NdGd(BO3)2 [P21/m] | r2SCAN | ρ_calc: 6.10 g/cm^3 | energy relative to the most stable decomposition products: 19 meV per atom
NaLi2AsS4 [Pna2_1] | r2SCAN | ρ_calc: 2.16 g/cm^3 | energy relative to the most stable decomposition products: 30 meV per atom | cohesion energy: 3.29 eV atom⁻¹
LiW2N4H3 [P3m1] | vdW-DF3-opt2 | ρ_calc: 7.64 g/cm^3 | energy relative to the most stable decomposition products: 7 meV per atom
CuBr-IV [P4/nmm] | r²SCAN+rVV10 | ρ_calc: 5.58 g/cm^3 | energy relative to the most stable decomposition products: 51 meV per atom | cohesion energy: 3.11 eV atom⁻¹; vs measured: CuBr (F-43m): density = 5 g/cm³, cohesive energy = 2.9 eV per atom
Ti2SiAs3 [P-4m2] | PBE | ρ_calc: 5.90 g/cm^3 | energy relative to the most stable decomposition products: 28 meV per atom | cohesion energy: 4.63 eV atom⁻¹ | density of states at the Fermi energy: 0.32 per eV per atom
La2AcCd [P4/mmm] | r²SCAN+rVV10 | ρ_calc: 7.62 g/cm^3 | cohesion energy: 3.53 eV atom⁻¹ | density of states at the Fermi energy: 1.18 per eV per atom
LiInI [P4/nmm] | r²SCAN+rVV10 | ρ_calc: 5.07 g/cm^3 | energy relative to the most stable decomposition products: 62 meV per atom | cohesion energy: 2.76 eV atom⁻¹ | density of states at the Fermi energy: 0.14 per eV per atom
BaZnInP2 [R-3m] | r2SCAN | ρ_calc: 5.02 g/cm^3 | energy relative to the most stable decomposition products: 23 meV per atom
BaRhSn2Sb [I4mm] | r2SCAN | ρ_calc: 7.43 g/cm^3 | cohesion energy: 4.03 eV atom⁻¹ | density of states at the Fermi energy: 0.321 per eV per atom
Nb2O5 [P2/m] | r2SCAN | ρ_calc: 5.15 g/cm^3 | energy relative to the most stable decomposition products: 32 meV per atom | cohesion energy: 6.72 eV atom⁻¹; vs measured: Nb2O5 (phase not stated): density = 4.6 g/cm³ (given as specific gravity), cohesive energy = 6.79 eV per atom
Hg2GeSe [P-3m1] | r²SCAN+rVV10 | ρ_calc: 9.36 g/cm^3 | energy relative to the most stable decomposition products: 43 meV per atom | cohesion energy: 2.15 eV atom⁻¹ | density of states at the Fermi energy: 0.18 per eV per atom
NaTe2O6 [P2] | r2SCAN | ρ_calc: 4.85 g/cm^3 | energy relative to the most stable decomposition products: 43 meV per atom | cohesion energy: 3.71 eV atom⁻¹
LiAgAl2 [P4/mmm] | r2SCAN | ρ_calc: 4.44 g/cm^3 | energy relative to the most stable decomposition products: 49 meV per atom | density of states at the Fermi energy: 0.30 per eV per atom
HfTiO4 [P2/c] | r2SCAN | ρ_calc: 7.27 g/cm^3 | energy relative to the most stable decomposition products: 20 meV per atom | cohesion energy: 7.28 eV atom⁻¹; vs measured: HfTiO4 (Pbcn): density = 7.21 g/cm³
KNaBr2 [R-3m] | r²SCAN+rVV10 | ρ_calc: 3.06 g/cm^3 | energy relative to the most stable decomposition products: 13 meV per atom | cohesion energy: 3.13 eV atom⁻¹
TiTeS [P-3m1] | vdW-DF3-opt2 | ρ_calc: 5.20 g/cm^3 | energy relative to the most stable decomposition products: 80 meV per atom | density of states at the Fermi energy: 0.50 per eV per atom
K2Sn(BO3)2 [R-3m] | r2SCAN | ρ_calc: 3.80 g/cm^3 | energy relative to the most stable decomposition products: 5 meV per atom | cohesion energy: 5.43 eV atom⁻¹
AgPbBiSe3 [P3m1] | r²SCAN+rVV10 | ρ_calc: 8.09 g/cm^3 | energy relative to the most stable decomposition products: 17 meV per atom | cohesion energy: 3.25 eV atom⁻¹
MoGeSi [I4mm] | r2SCAN | ρ_calc: 7.67 g/cm^3 | energy relative to the most stable decomposition products: 51 meV per atom | cohesion energy: 4.98 eV atom⁻¹ | density of states at the Fermi energy: 0.07 per eV per atom
chalcopyrite CuGaTe2 [I-42d] | r2SCAN | ρ_calc: 5.90 g/cm^3 | energy relative to the most stable decomposition products: -36 meV per atom | cohesion energy: 3.16 eV atom⁻¹; vs measured: density = 5.99 g/cm³ (chalcopyrite), cohesive energy = 3.239 eV per atom (heat of atomization)
Hg2SnSe4 [I-42m] | r2SCAN | ρ_calc: 6.61 g/cm^3 | energy relative to the most stable decomposition products: 9 meV per atom | cohesion energy: 2.36 eV atom⁻¹; vs measured: Hg2SnSe4 (thiogallate (defect chalcopyrite), I-4): density = 7.03 g/cm³
LiAsF6 [Fm-3m] | r2SCAN | ρ_calc: 3.08 g/cm^3 | energy relative to the most stable decomposition products: 16 meV per atom | cohesion energy: 3.79 eV atom⁻¹
LiReO4·H2O [P-1] | r2SCAN | ρ_calc: 4.24 g/cm^3 | energy relative to the most stable decomposition products: 15 meV per atom | cohesion energy: 4.78 eV atom⁻¹
ScCoP [Pnma] | PBEsol | ρ_calc: 5.65 g/cm^3 | density of states at the Fermi energy: 0.81 per eV per atom
K2AgCoF6 [Fm-3m] | r²SCAN+U | ρ_calc: 3.89 g/cm^3
KInCl4 [Cmcm] | r2SCAN | ρ_calc: 2.45 g/cm^3 | cohesion energy: 3.08 eV atom⁻¹
NaMgHfH5 [R3m] | r2SCAN | ρ_calc: 4.74 g/cm^3 | energy relative to the most stable decomposition products: 71 meV per atom | cohesion energy: 2.92 eV atom⁻¹ | density of states at the Fermi energy: 0.09 per eV per atom
tetradymite (Bi2Te2S) [R-3m] | r²SCAN+D4 | ρ_calc: 7.26 g/cm^3 | energy relative to the most stable decomposition products: -11 meV per atom; vs measured: density = 7.332 g/cm³ (tetradymite, natural mineral)
SrNiSi2 [Cmcm] | r2SCAN | ρ_calc: 4.61 g/cm^3 | energy relative to the most stable decomposition products: 53 meV per atom | cohesion energy: 4.47 eV atom⁻¹ | density of states at the Fermi energy: 0.45 per eV per atom
NaScS2 [R-3m] | r²SCAN+rVV10 | ρ_calc: 2.76 g/cm^3 | energy relative to the most stable decomposition products: -174 meV per atom | cohesion energy: 4.91 eV atom⁻¹
HfOS [P2_13] | rev-vdW-DF2 | ρ_calc: 8.22 g/cm^3 | energy relative to the most stable decomposition products: -20 meV per atom
MgAl2S4 [C2/m] | r²SCAN+rVV10 | ρ_calc: 2.75 g/cm^3 | cohesion energy: 4.46 eV atom⁻¹